Computed values

Within DFT (r2SCAN), a neutral O-site vacancy (V_O) in monoclinic Zn3Ta2O8 (space group No. 15) is found to have a net moment change per monovacancy (ΔM_vac) of 0.00 μ_B.